Calculated properties

r2SCAN+U gives Fe2(SeO3)3·H2O [P21/c] a total magnetic moment per atom of 0.00 Bohr magnetons per atom. r2SCAN meta-GGA gives ZnPb2Si2O7 [P-42_1m, no. 113] a calculated Eg of 3.41 eV. r2SCAN meta-GGA gives Fr2HfB2O6 [R-3m, no. 166] an average atomic basin volume of francium from Bader analysis of 41.5 Å3, an average atomic basin volume of hafnium from Bader analysis of 9.9 Å3, an average atomic basin volume of boron from Bader analysis of 1.7 Å3 and an average atomic basin volume of oxygen from Bader analysis of 16.4 Å3. r2SCAN meta-GGA gives AuCe2Si3 [P-6m2, no. 187] a Ce 5d partial density of states at the Fermi level per eV per Ce atom of 0.58, a Ce 4f partial density of states at the Fermi level per eV per Ce atom of 1.93, an Au 5d partial density of states at the Fermi level per eV per Au atom of 0.061 and a Si 3p partial density of states at the Fermi level per eV per Si atom of 0.21. r2SCAN meta-GGA predicts that Zn2IrMg3Y3 [P-62m, no. 189] has a wavelength at the reflectance minimum of 440 nm and a reflectance R(λ_dip) of 42 %. r2SCAN meta-GGA gives Nb4AgGaC2 [P-6m2] an average volume per atom of 14.8 Å³ per atom. r2SCAN meta-GGA gives PdScAs [Pnma, no. 62] an intensity reflection coefficient at 450 nm of 49 %, an intensity reflection coefficient at 550 nm of 52 %, an intensity reflection coefficient at 633 nm of 52 % and an intensity reflection coefficient at 650 nm of 52 %. r2SCAN meta-GGA gives Pt4TiSr2Ge3 [P-4m2, no. 115] a first-neighbor distance r(Pt–Ge) of 2.49 Å, a first-neighbor distance r(Ti–Pt) of 2.58 Å and a first-neighbor distance r(Sr–Ge) of 3.31 Å. r2SCAN meta-GGA predicts that Au4Pd5Mg4 [I4/m, no. 87] has a mean imaginary dielectric constant ε₂ due to interband transitions at wavelengths of 800 to 2500 nm of 33. r2SCAN meta-GGA predicts that Co4SrSb12 [Im-3, no. 204] has a total magnetic moment per atom of 0.12 Bohr magnetons per atom. r2SCAN meta-GGA gives C15 Co2Pu a modulus of the Pu atomic spin moment with SO coupling of 4.82 μB, a modulus of the Co atomic spin moment with SO coupling of 1.49 μB and a net spin magnetic moment including spin–orbit interaction of 2.79 μB per formula unit. r2SCAN + SOC predicts that YLa3N4 [P2/c, no. 13] has a valence-band spin splitting of 0.00 meV, a valence-band spin-splitting coefficient α of 0.00 eV Å, a conduction-electron spin splitting of 0.00 meV and a conduction-band spin-splitting coefficient α of 0.00 eV Å. r2SCAN meta-GGA gives Ce2O2CN2 [P6_3/mmc, no. 194] an electron DOS effective mass of 9.5 m_0, a Nc at 300 K of 7.3e+20 cm⁻³, an E(next same-spin CB) − E(lowest CB) of 0.00 eV, a mh* (DOS) of 38 m_0, an effective density of states in the valence band at 300 K of 5.9e+21 cm⁻³ and a spacing between the uppermost valence band and the next one of like spin of 0.00 eV. r2SCAN+rVV10 gives Ba4SiP4 [P4_2/nmc, no. 137] a first-neighbor distance r(Si–P) of 2.31 Å and a first-neighbor distance r(Ba–P) of 3.25 Å. r2SCAN + SOC gives KCdZn2B2O6F [P-31c, no. 163] a valence-band spin splitting of 0.00 meV, a valence-band spin-splitting coefficient α of 0.00 eV Å, a conduction-electron spin splitting of 0.00 meV and a conduction-band spin-splitting coefficient α of 0.00 eV Å. r2SCAN meta-GGA gives PbBe2(BO3)2 [P-1] an E_form of -2.48 eV/atom.